DFT results

| formula | space group | case | theory | remark | vacancy–solute binding energy, positive for attraction [eV] |
|---|---|---|---|---|---|
| RuSi | No. 221 | Be diffusion via vacancies, on Ru's site, paired with a vacancy of Ru | RPBE on r²SCAN geometries | not checked against measurements | 0.10 |
| Ni₂Si | No. 62 | Zr diffusion via vacancies, on Ni's site, paired with a vacancy of Ni, axes b < a < c | optB86b-vdW on r²SCAN geometries | not checked against measurements | 0.39 |
| OsAl | No. 221 | Zr diffusion via vacancies, starting from Zr on Os's site and a vacancy of Os, whose lowest pair has Zr moved to Al's site | PBEsol on r²SCAN geometries | not checked against measurements; the host rearranges differently round the pair and the lone vacancy | 0.47 |
| HfN | Fm-3m | Ir migration by the vacancy mechanism, on Hf's site, paired with a vacancy of Hf | PBEsol on r²SCAN geometries | not checked against measurements | 0.09 |
| Ni2Al3 | P-3m1 | Cr migration by the vacancy mechanism, on Ni's site, paired with a vacancy of Ni | optB86b-vdW on r²SCAN geometries | not checked against measurements | 0.40 |
| TaB₂ | No. 191 | Si diffusion via vacancies, on Ta's site, paired with a vacancy of Ta | PBEsol on r²SCAN geometries | not checked against measurements; the host rearranges differently round the pair and the lone vacancy | 0.56 |
| PtAl₂ | No. 225 | Ta diffusion via vacancies, on Al's site, paired with a vacancy of Al | RPBE on r²SCAN geometries | not checked against measurements | 0.11 |
| Ti₅Si₃ | No. 193 | Nb diffusion via vacancies, on Ti's site, paired with a vacancy of Ti | RPBE on r²SCAN geometries | not checked against measurements | 0.06 |
| Ti2AlN | P63/mmc | Mg migration by the vacancy mechanism, on Al's site, paired with a vacancy of Al | optB86b-vdW on r²SCAN geometries | not checked against measurements | -0.04 |
| MoC | No. 187 | Ga diffusion via vacancies, on C's site, paired with a vacancy of C | optB86b-vdW on r²SCAN geometries | not checked against measurements | 0.32 |
| TaSi₂ | No. 180 | Cd diffusion via vacancies, on Si's site, paired with a vacancy of Si | RPBE on r²SCAN geometries | not checked against measurements | 0.15 |
| Ru₂Al₃ | No. 139 | Be diffusion via vacancies, on Ru's site, paired with a vacancy of Ru | RPBE on r²SCAN geometries | not checked against measurements | 0.39 |
| RuAl | No. 221 | Re diffusion via vacancies, on Al's site, paired with a vacancy of Al | RPBE on r²SCAN geometries | not checked against measurements; the vacancy wasn't relaxed in its final electronic state; in the lowest pair an atom of Ru has filled the Al vacancy and left its own site empty | 0.14 |
| NbSi2 | P6222 | Sn migration by the vacancy mechanism, on Si's site, paired with a vacancy of Si | RPBE on r²SCAN geometries | not checked against measurements | 0.41 |
| RuTi | No. 221 | Ga diffusion via vacancies, on Ru's site, paired with a vacancy of Ru | r²SCAN | not checked against measurements | 0.09 |
| NiSi₂ | No. 225 | Rh diffusion via vacancies, on Ni's site, paired with a vacancy of Ni | optB86b-vdW on r²SCAN geometries | not checked against measurements | 0.01 |
| V₂AlC | No. 194 | Be diffusion via vacancies, on Al's site, paired with a vacancy of Al | PBEsol on r²SCAN geometries | not checked against measurements | -0.07 |
| RhSi | Pnma | Fe migration by the vacancy mechanism, on Rh's site, paired with a vacancy of Rh, axes b < a < c | RPBE on r²SCAN geometries | not checked against measurements | 0.11 |
| ScAl | No. 221 | Os diffusion via vacancies, starting from Os on Sc's site and a vacancy of Sc, whose lowest pair has Os moved to Al's site | RPBE on r²SCAN geometries | not checked against measurements; the host rearranges differently round the pair and the lone vacancy | 0.55 |
| Ti2AlC | P63/mmc | Be migration by the vacancy mechanism, on Al's site, paired with a vacancy of Al | PBEsol on r²SCAN geometries | not checked against measurements | 0.05 |
| TaC | No. 225 | Fe diffusion via vacancies, on Ta's site, paired with a vacancy of Ta | r²SCAN | not checked against measurements | -0.11 |
| NbN | No. 187 | Cr diffusion via vacancies, on Nb's site, paired with a vacancy of Nb | r²SCAN | not checked against measurements | 0.31 |
| Ti2CN | I41/amd | Zn migration by the vacancy mechanism, an ordered alloy, on Ti's site, paired with a vacancy of Ti | PBEsol on r²SCAN geometries | not checked against measurements | -0.07 |
| VN | No. 187 | Bi diffusion via vacancies, on N's site, paired with a vacancy of N | r²SCAN | not checked against measurements; a structure wasn't relaxed in its final electronic state | 1.02 |